crystal  space group  case  functional  density of states within about 0.2 eV of the Fermi level [states/eV per atom]  energy relative to the unstrained cell [meV/atom]  mean in-plane stress, positive in tension [GPa]
Al₂In₂N₂PAs  Pmm2  +2% isotropic strain within the (100) plane  TM  0.202  5.496  2.514